Computed values

SrAl4O7 in C2/c was studied in r2SCAN meta-GGA, where its average linear thermal expansion coefficient at 300 K equals 3.5 ppm/K, its linear thermal expansivity α averaged over the range 300–1000 K equals 5.0 ppm/K, its mean linear CTE at 300 K (full QHA) equals 3.6 ppm/K, its average Gruneisen parameter at 300 K equals 0.55, its thermal pressure coefficient at 300 K equals 1.2 MPa/K and its zero-point lattice expansion ΔV/V equals 0.69 % of volume.

Within r²SCAN with spin–orbit coupling, holes in Sr2MgSb2 in Cmc21 (remark: The undoped crystal's own electrons and holes change the coefficient by 10 μV/K or more up to 10¹⁸ per cm³ at 900 K, and the second set's often at heavier doping and lower temperature too. Those values hang on the gap, and on giving electrons and holes the same relaxation time. r2SCAN usually makes a gap too narrow. HSE06 gives these bands a gap of 1.17 eV) is found to have a thermopower S with 1e+18 carriers/cm³ at 600 K of 563 uV/K, a thermopower S with 1e+19 carriers/cm³ at 600 K of 367 uV/K, a thermopower S with 1e+20 carriers/cm³ at 600 K of 183 uV/K and a thermopower S with 1e+21 carriers/cm³ at 600 K of 53 uV/K.

Within r2SCAN meta-GGA, AsSc3Se2 in Immm is found to have a dω_max/dP of 4.1 cm-1/GPa, a mode Grüneisen parameter of the highest-frequency phonon of 1.33, a minimum mode Grüneisen parameter γ_min (ω ≥ 50 cm-1) of 0.0 and an elastic bulk modulus of 86 GPa.

12R-Ba4CeMn3O12 (at 600 K) was studied in r²SCAN+U, where its cubic-to-harmonic force ratio in percent at classical thermal displacements equals 21, its 4ph percentage of the scattering rate of heat-carrying modes equals 19 and its Wigner coherence term as a percentage of total κL equals 31.